Computed values

According to one-shot HSE06 on r2SCAN+rVV10 orbitals and geometries, an unsupported 8-cation-layer HfO2 (101) slab cleaved from the centrosymmetric orthorhombic Pbcn phase (reference cell for hkl: 4.9 × 5.7 × 5.2 Å, adsorbate loading per face: 3 H2O per 41 Å²) (remark: the same calculation in r2SCAN+rVV10 missed its lab check) has a surface energy (mean of both faces, relative to the crystal and free H2O at 0 K) of -0.04 J/m2 and an energy change from the bare film (per H2O taken up, negative if favorable) of -1.429 eV.
According to r2SCAN+rVV10, a free-standing (100) slab of monoclinic (P21/c) ZrO2 with 2 cation layers (clean surface) (remark: not checked against measurements) has a surface energy (mean of both faces) of 1.81 J/m2, an energy relative to the bulk monoclinic (P21/c) phase of 1562.3 meV per cation and a magnitude of the difference between its faces' vacuum levels of 0.00 eV.